Computed values

compound	symmetry	case	functional	result	experiment
Mg3Y3Pt2Al	P31m	-	r2SCAN	length of lattice vector a 7.609 Å; lattice constant c 3.952 Å	-
lanthanum copper tin selenide (La3CuSnSe7)	P6_3, #173	-	r2SCAN	length of lattice vector a 10.77 Å; lattice constant c 6.375 Å	a = 10.721, c = 6.277 Å (hexagonal)
4Hb-TaS2	P63/mmc	-	r2SCAN+D3(BJ)	length of lattice vector a 3.342 Å; lattice constant c 23.76 Å	a = 3.332, c = 23.62 Å (4Hb)
indium gallium aluminum antimonide (InGa5AlSb7)	Cm, #8	-	PBEsol	length of lattice vector a 7.568 Å; unit-cell parameter b 4.370 Å; lattice constant c 25.09 Å	-
tantalum nickel phosphide (TaNiP)	Pnma, #62	-	r2SCAN	length of lattice vector a 6.082 Å; unit-cell parameter b 3.560 Å; lattice constant c 7.061 Å	-
rock salt titanium mononitride	Fm-3m, #225	substitutional lutetium on the titanium site, 1-in-16 replacement	PBEsol	length of lattice vector a 4.236 Å; average distance from the impurity site to the 6 nearest atoms 2.192 Å; change in average atomic volume 2.283 %	-
W2MoS5Te	P3m1	-	r2SCAN+D3(BJ)	length of lattice vector a 3.226 Å; lattice constant c 19.02 Å	-
stishovite (SiO2)	P42/mnm	Na substituting for Si, 12.5% Na	r2SCAN	length of lattice vector a 4.246 Å; lattice constant c 2.753 Å; average distance from the impurity site to the 6 nearest atoms 2.044 Å; change in average atomic volume 6.127 %	-
lanthanum rhodium indium silicide (La3RhIn3Si2)	P31m, #157	substitutional aluminum on the indium site, 1-in-9 replacement	r2SCAN	length of lattice vector a 7.438 Å; lattice constant c 4.495 Å; average distance from the impurity site to the 12 nearest atoms 3.160 Å; change in average atomic volume -0.944 %	-
barium vanadium oxide (Ba2V5O9)	P4/mmm, #123	substitutional sulfur on the oxygen site (site 4 of 4), 1-in-18 replacement	r2SCAN	length of lattice vector a 3.974 Å; lattice constant c 11.85 Å; average distance from the impurity site to the 3 nearest atoms 2.183 Å; change in average atomic volume 3.873 %	-
LiNbO3-type LiUO3	-	substitutional sodium on the lithium site, 1-in-8 replacement	PBEsol	length of lattice vector a 5.459 Å; lattice constant c 14.91 Å; average distance from the impurity site to the 3 nearest atoms 2.204 Å; change in average atomic volume 1.945 %	-
potassium gold germanide (K4Au7Ge2)	R-3m, #166	substitutional gallium on the germanium site, 1-in-4 replacement	r2SCAN	length of lattice vector a 6.508 Å; lattice constant c 28.13 Å; average distance from the impurity site to the 4 nearest atoms 2.476 Å; change in average atomic volume 0.331 %	-
tantalum tungsten molybdenum nitride (Ta2W3MoN6)	P3m1, #156	-	r2SCAN	length of lattice vector a 3.000 Å; lattice constant c 18.70 Å	-
HfZr3CN3	P4mm, #99	-	r2SCAN	length of lattice vector a 3.254 Å; lattice constant c 9.215 Å	-
RuTlTeO6	P312, #149	-	PBEsol	length of lattice vector a 5.256 Å; lattice constant c 5.090 Å	-
Fe-Co-Ni compound Fe5CoNi4	P4/mmm, #123	-	PBEsol	length of lattice vector a 2.470 Å; lattice constant c 17.64 Å	-